DFT results

PET-OMat-S (machine-learned potential) run on Co2AgAl4 [R3m] finished: lowest ω_opt(Γ) (< 0 if imaginary) = 50.10 cm^-1
rVV10 run on Cu2MoSe4 [I-42m], sheet, 4 layers finished: ionisation energy = 5.33 eV
r2SCAN meta-GGA run on tetragonal IrNiSn4 [P4/mmm], (101) surface, 10.9 Å thick film finished: N(E) within ~0.2 eV of EF = 0.289 states/eV per atom
DFT (PBEsol) run on rhombohedral Sc3InS6 [R3] finished: G_VRH = 30.82 GPa, E_Hill = 82.49 GPa, c11 = 125.0 GPa, c12 = 68.01 GPa